According to PBEsol, AgC2N3 (Pnma) (uniaxial strain ∥ [001]: -3%, transverse dimensions constant) (remark: without LO-TO splitting) has a highest-frequency Γ mode without LO–TO splitting of 2334 cm⁻¹.